First-principles data

baddeleyite (zirconia), (F_O + H_i) complex, charge +1, spin 1/2, on the O site with 3 Zr at a mean 2.09 Å, about C1 symmetry, nucleus: Zr with 7 O at 2.07 to 2.31 Å, 3.31 Å from the atom with the most spin by hybrid DFT (HSE06) (remark: hardly checked against measurements for such a metal; this charge is never the stable one; much of the isotropic part may be the PAW potential's error; the isotropic part is numerically unsure by about 3 MHz; the orbital term is left out, and may be large; the isotropic part lacks core polarization) => ⁹¹Zr isotropic hyperfine coupling constant 9.65 MHz
HZO (HfZrO4) (Pc, #7), F_O defect, polar orthorhombic phase, Hf and Zr in alternate (001) planes, charge 0, spin 1/2, on the O site with 1 Hf and 2 Zr at a mean 2.11 Å, about C1 symmetry, nucleus: Zr with 6 O at 2.11 to 2.39 Å and 1 F at 2.20 Å, with the most spin by DD-PBE0 on HSE06 geometries (remark: hardly checked against measurements for such a metal; much of the isotropic part may be the PAW potential's error; the isotropic part is numerically unsure by about 3 MHz; the orbital term is left out, and may be large; the isotropic part lacks core polarization) => ⁹¹Zr isotropic hyperfine coupling constant 90.6 MHz